rev-vdW-DF2 gives SbSiTe3 (R-3) a formation energy of -0.10 eV/atom.

r2SCAN+rVV10 gives CaY$_3$ (P-6m2) a formation energy of 0.04 eV/atom.

r2SCAN+rVV10 predicts that ordered Mg$_{0.25}$Zn$_{0.75}$Te (I-42m) has a formation energy of -0.64 eV/atom.

DFT (r2SCAN) gives Mg4Pt2Ag (R-3m) a formation energy of -0.64 eV/atom.

rev-vdW-DF2 gives ordered W$_{0.75}$Mo$_{0.25}$S$_2$ (P-6m2) a formation energy of -0.91 eV/atom.

PBE0 gives SmScO3 (Pnma) a formation energy of -3.69 eV/atom.

DFT (r2SCAN) gives LaPd4Sn12 (Im-3) a formation energy of -0.35 eV/atom.

r2SCAN+rVV10 predicts that Ag2HgSnTe4 (I-4) has a formation energy of -0.14 eV/atom.

DFT (r2SCAN) predicts that V$_7$Co (Im-3m) has a formation energy of -0.06 eV/atom.

DFT (r2SCAN) gives AlB2-type magnesium diboride (P6/mmm) a formation energy of -0.20 eV/atom. Experimentally, it has a formation enthalpy of -13.3 kcal/mol (298 K).

r2SCANh gives Ba2W3O10 (C2/m) a formation energy of -2.64 eV/atom.

DFT (r2SCAN) predicts that BaPd$_2$Zn$_2$ (Fddd) has a formation energy of -0.55 eV/atom.

DFT (r2SCAN) gives Hf$_3$SnO$_8$ (P-1) a formation energy of -3.28 eV/atom.

DFT (r2SCAN) predicts that Ti$_5$O (C2/m) has a formation energy of -1.01 eV/atom.

DFT (r2SCAN) predicts that MgTe$_2$O$_5$ (Pbcn) has a formation energy of -1.60 eV/atom.

r2SCAN+rVV10 gives Ag3CuIn4Te8 (P-4) a formation energy of -0.32 eV/atom.